- (010)-oriented orthorhombic PuOsB4 surface in Cmmm, 9.4 Å thick film: HSE06 (remark: not the ground state) electronic density of states near the Fermi level (within about 0.2 eV) 0.174 states/eV per atom, spin polarization near the Fermi level 9.06 %, largest local spin magnetic moment μ_spin 4.485 Bohr magnetons
- (110)-oriented cubic CoFe surface in Pm-3m, 7.9 Å thick film: HSE12s electronic density of states near the Fermi level (within about 0.2 eV) 0.146 states/eV per atom, spin polarization near the Fermi level 92.82 %, largest local spin magnetic moment μ_spin 3.492 Bohr magnetons
- MoVS3Se in Pm, sheet, 2 layers: LDA (remark: doubtful) workfunction 5.9 eV
- MgPt6Bi in P4/mmm, neutral Bi-on-Pt antisite (next to 4 Bi and 8 Pt), 32-atom cell: HSEsol electronic density of states near the Fermi level (within about 0.4 eV) 0.467 states/eV per atom